Simulation summary

| Formula | System | Method | Remark | Result |
|---|---|---|---|---|
| reaction HfF4(g) + Si2Cl6(g) → Hf(SiCl3)F3(g) + SiCl3F(g) | - | PW6B95-D3(BJ) on a saddle from the learned potential OrbMol-v2 | not checked against measurements; DFT didn't confirm this saddle | electronic energy of the singlet transition state relative to the separated reactants 115.9 kJ mol⁻¹ |
| am-Ga2O3 | O atom (bonded to 3 Ga; 3.27 Å from the defect) at interstitial H (charge -1; as H on metal; nearest metals Ga at 1.6 Å, Ga at 2.0 Å, Ga at 3.1 Å, Ga at 3.6 Å and Ga at 3.6 Å) | r²SCAN | such values missed their lab check; a learned potential made the glass; usually not the lowest form at this charge | ¹⁷O C_Q 5.95 MHz; η (EFG) 0.26 |